Compound  System  Functional  Remark  Absolute Γ-point VBM position (referenced to the vacuum above) [eV]  VBM weight on layer 1 from the bottom [%]  VBM weight on layer 2 from the bottom [%]  VBM weight on layer 3 from the bottom [%]  VBM weight on layer 4 from the bottom [%]  VBM weight on layer 5 from the bottom [%]
a 5-layer stack of WS2 in AbA BcB AbA BcB CbC stacking  sites lettered from the bottom, anions in capitals  HSE06 on r²SCAN+rVV10 geometries  not checked against measurements  -5.544  6  26  35  26  6